When NaBa2TlI6 (space group R3) is calculated with HISS, the calculated E_g^dir is 4.790 eV.
We ran GW (G0W0@r²SCAN) on Ga4Al2P3As3 (space group P-4m2) and found that its calculated E_g^dir is 2.183 eV.
When ScSbV2O8 (space group P2) is calculated with hybrid DFT (HSE06), the calculated E_g^dir is 3.629 eV.
When ordered Bi2Te2Se0.5S0.5 (space group P2/m) is calculated with hybrid DFT (HSE06), the calculated E_g^dir is 0.735 eV.
We ran MGGAC on chalcopyrite CuInS2 (space group I-42d) and found that its calculated E_g^dir is 0.654 eV. Experimentally, CuInS2 (I-42d) has a band gap of 1.54 eV (direct).
We ran DD-RSH-CAM on Rb2HfFBr5 (space group I4mm) and found that its calculated E_g^dir is 6.174 eV.
We ran DFT-LDA on Ba3Lu2Se6 (space group I4/mmm) and found that its calculated E_g^dir is 1.029 eV.
When MgBi2Te4 (space group R-3m) is calculated with DFT-LDA, the calculated E_g^dir is 0.609 eV.
When LaSb2O4I (space group P4/mmm) is calculated with SCAN, the calculated E_g^dir is 1.448 eV.
When RbAuSeO2 (space group C2/c) is calculated with DD-RSH-CAM, the calculated E_g^dir is 3.711 eV.
When InGa3Al2Sb6 (space group C222) is calculated with PBEsol+D3(BJ), the calculated E_g^dir is 0.343 eV.
We ran SCAN on Cs2Al2P2S (space group C2/m) (biaxially strained by -2% in the (001) plane) and found that its calculated E_g^dir is 2.380 eV.
When HfSnO4 (space group Pmmm) is calculated with mBJ, the calculated E_g^dir is 3.840 eV.
We ran revM06 on K3SeO4H (space group P-43m) and found that its calculated E_g^dir is 6.374 eV.
We ran hybrid DFT (HSE06) on ScHOSe (space group P21/m) and found that its calculated E_g^dir is 2.937 eV.
When CaInCl3 (space group Cmcm) (at the lattice parameters of CaInBr3) is calculated with HSE12+SOC, the calculated E_g^dir is 4.487 eV.
We ran hybrid DFT (HSE06) on ordered Cd0.5Hg0.5Se (space group Cm) (biaxially strained by -1.5% in the (001) plane) and found that its calculated E_g^dir is 0.670 eV.
We ran hybrid DFT (HSE06) on ordered In0.25Ga0.75P0.75Sb0.25 (space group Pm) (sheared by +6.75% between the [010] and [100] axes) and found that its calculated E_g^dir is 0.436 eV, its total energy per atom referenced to zero strain is 14.56 meV/atom and its shear stress component is 2.904 GPa.
We ran hybrid DFT (HSE06) on Ba2CdB2O6 (space group C2/m) (ε = +3% along [010], all other strain components zero) and found that its calculated E_g^dir is 4.952 eV.
When AgF2H (space group P6_3/mmc) (sheared by +4.5% between the [1-100] and [0001] axes) is calculated with RS-DDH, the calculated E_g^dir is 6.161 eV.
We ran GW (G0W0@HSE06) on ordered Rb0.5K0.5CaP (space group P4mm) and found that its calculated E_g^dir is 3.031 eV.
When Na2GeBr2Cl2 (space group Cmmm) (ε_[010] = +3%, uniaxial) is calculated with hybrid DFT (HSE06), the calculated E_g^dir is 3.870 eV.
We ran hybrid DFT (HSE06) on NaBeAs (space group P4/nmm) and found that its calculated E_g^dir is 2.067 eV.
We ran HISS+SOC on ordered MoS1.5Te0.5 (space group Pm) and found that its calculated E_g^dir is 1.741 eV.